Calculated properties

crystal	space group	case	method	remark	result	expt.
Hf₄PtMg	No. 12	-	SevenNet-l3i5 (machine-learned potential)	-	lowest optical phonon at the zone centre (negative if imaginary) 39.02 cm⁻¹	-
BaSrTi₂O₆	No. 6	under 3 GPa	vdW-DF-C09	doubtful	computed band gap 1.84 eV	Ba0.5Sr0.5TiO3 (alloy, Pm-3m): optical gap 3.2 eV (film, spin-coated at 8000 rpm on Si(100), annealed 850 C, reflectance Tauc plot)
Au₃Bi₃In₂Sn	No. 156	under biaxial strain of +1% in the (0001) plane	PET-OMAD-S (machine-learned potential)	-	energy relative to the unstrained cell 0.572 meV/atom; mean in-plane stress, positive in tension 0.337 GPa	-
KNaCl2	P-3m1	-0.75% biaxial strain in the (0001) plane	PET-OMat-S (machine-learned potential)	-	volume 27.2 Å³/atom	-
PbRu2SnO6	P4/mmm	at 8 GPa	LDA	doubtful: the k-mesh, or the interpolation on it, may be too coarse	density of states within about 0.2 eV of the Fermi level 0.915 states/eV per atom	-
CsHgSb	No. 194	-	PET-MAD-S 1.6+D3(BJ) (machine-learned potential)	without LO-TO splitting	top optical phonon 136 cm-1	-
PbSi₂CGe₂	No. 156	under biaxial strain of +1.6% in the (0001) plane	rVV10	-	strain normal to the (0001) plane -0.218 %	-
Mn₆PbGaC₂	No. 123	-	PBE	-	density of states within about 0.2 eV of the Fermi level 0.773 states/eV per atom; spin polarisation near the Fermi level -42.76 %; largest spin moment on one atom 2.448 μB	-